* α-cristobalite SiO2 (101) with silanol number α_OH = 4.9 nm⁻² (single silanols), surface O atom (bonded to Si, and to Si of the adsorbate; 0.3 Å below the adsorbate-free surface's top heavy atom) beside the adsorbed product of the step O-SiH3* + O3 → O-SiH2(OOOH)* (earlier: SiH3(NiPr2) binds at O-H and loses NiPr2 as HNiPr2), surface concentration Γ = 0.61 nm⁻²: r2SCAN+rVV10 (remark: the product may have lower forms) bond length O-Si 1.62 Å, bond length O-Si (to the adsorbate) 1.63 Å